Simulation summary

When KNiO₂ (No. 46) is calculated with a study of an altermagnet's splitting in HSE06 (with r2SCAN+U's k-mesh correction), the mean altermagnetic splitting in HSE06 is 0.051 eV.
When TaCo₃ (No. 194) is calculated with r²SCAN, the density is 12.54 g/cm³, the energy above competing phases is 21 meV/atom, the cohesive energy is 5.62 eV/atom and the states at Fermi level is 0.80 per eV per atom. In the lab, TaCo3 (α, Cu3Au type, Pm-3m) shows a density of 12.25 g/cm³ (X-ray density, metastable phase, X-ray diffraction).
We ran r²SCAN on Na2ZnTiO4 (P1) and found that its density is 3.35 g/cm³, its energy above competing phases is 22 meV/atom and its cohesive energy is 4.84 eV/atom.
When zirconium diboride (ZrB₂) (No. 65) (no spin) is calculated with GGA-PBE, the density is 6.08 g/cm³, the cohesive energy is 7.20 eV/atom and the states at Fermi level is 0.06 per eV per atom. In experiments on ZrB2 (AlB2 type, P6/mmm), the density is 6.09 g/cm³ (X-ray density). In experiments on ZrB2 (hexagonal, P6/mmm), the cohesive energy is 7.11 eV per atom (atomization energy from thermochemical data at 298 K).